Q: What does mBEEF give for Ga(Hg) in HgLi₂Br₄ (space group P-42m) (sublattice concentration 1/4) (remark: doubtful: it includes the strain energy of another functional's geometry)?
A: The substitution energy is 0.07 eV.

Q: What does r2SCAN meta-GGA give for the (1 0 1) surface of CuNb₂ (space group I4/mcm) (7.6 Å thin film)?
A: The surface energy is 2.43 J/m².

Q: What does r2SCAN meta-GGA give for a neutral Zr vacancy (8-fold site) in ScZr3Sn2 (space group P-4m2) (24-atom cell)?
A: The mean outward shift of the defect site's first shell of neighbours is -0.135 Å and the largest shift of a host atom is 0.333 Å.

Q: What does r2SCAN meta-GGA give for Co₃Ti (space group R-3m) (remark: doubtful)?
A: The lattice constant a is 5.068 Å, the lattice constant c is 18.79 Å, the density is 8.030 g/cm³, the mean distance to the nearest neighbour is 2.482 Å and the shortest distance between two atoms is 2.443 Å.

Task: estimate the r2SCAN meta-GGA result for Fe(Cu) in Al₄CuMo (space group P4/mmm) (sublattice concentration 1/4).
Answer: lattice constant a 3.968 Å, lattice constant c 6.515 Å, mean distance from the doped site to its 8 nearest neighbours 2.479 Å and change in volume per atom 0.493 %

Task: estimate the r2SCAN meta-GGA result for a neutral Sr vacancy (next to 6 Au and 6 Ga) in Sr3Mg2Au4Ga2 (space group P-3m1) (44-atom cell, from the pure elements).
Answer: defect formation energy 3.17 eV

Task: estimate the PET-OMAD-S (machine-learned potential) result for GaV₄MgC₂ (space group P-6m2).
Answer: volume 12.2 Å³ per atom

Task: estimate the MACE-MPA-0 (machine-learned potential) result for IrLi₄O₄ (space group I4/m) (remark: not the ground state; doubtful: it relaxed to a cell whose proportions differ from the given one's by over 8%).
Answer: volume 10.7 Å³ per atom

Task: estimate the DFT (PBEsol) result for the (0 0 1) surface of FeY₂C₂ (space group C2/m) (16.9 Å thin film).
Answer: mean distance to the nearest neighbour 2.038 Å, distance between the film's outermost nuclei 15.55 Å and shortest distance between two atoms 1.762 Å

Q: What does r2SCAN meta-GGA give for V(Si)⁰ in AlSrSiN₃ (space group P2₁) (relative to the pure elements, supercell of 48 atoms)?
A: The defect formation energy is 11.02 eV.

Q: What does DFT (PBEsol) give for Nᵢ⁰ in AlInN₂ (space group Pmn2₁) (cell size N_atoms = 32) (remark: doubtful)?
A: The computed widest gap near the Fermi level is 0.573 eV.
When Al0.5In0.5N (alloy, wurtzite, P63mc) is measured, the optical gap is 2.56 eV (film, sputtered on sapphire, degenerate n-type 10^20-10^21 cm-3, Burstein-Moss shifted).

Q: What does HISS give for a two-dimensional structure of Pt₃VS₂Se₆?
A: The electron affinity is 4.89 eV.